First-principles data

r²SCAN+rVV10 run on Ni3P (Cmcm), (001) surface, 16.4 Å film finished: surface energy γ = 2.46 J m⁻²